Simulation summary

compound, symmetry, functional, formation energy [eV per atom]
tetragonal Rb₂CrCl₄, I4/mmm, HSE06, -1.84